Q: What does GGA-PBEsol give for F diffusion along the Σ9 (221)[1-10] symmetric tilt grain boundary in bcc W (remark: the same calculation in r2SCAN missed its lab check; may depend on the cell's width)?
A: The diffusion barrier of the F_WV_W pair along [1-10] is 1.30 eV, the diffusion barrier of the F_WV_W pair along [11-4] is 2.11 eV, the migration activation energy Em of the F interstitial along [1-10] is 1.37 eV and the migration activation energy Em of the F interstitial along [11-4] is 1.63 eV.